According to rev-vdW-DF2//r2SCAN+rVV10, the etch step (*O)Si(CH3)3 + HF(g) + H2O(g) → *OH + H2O(g) + SiF(CH3)3(g) (HF breaking the last Si-O back bond, with H2O as the proton's relay) on hydroxylated α-cristobalite SiO2(101) (4.9 OH/nm², single silanols) (1.63 nm² cell) (remark: r2SCAN+rVV10 missed its lab check on barriers) has an activation barrier relative to the adsorbed reactants of 1.53 eV, a transition-state energy relative to the separated reactants of 0.15 eV and a ΔE‡_rev (adsorbed products → TS) of 1.36 eV.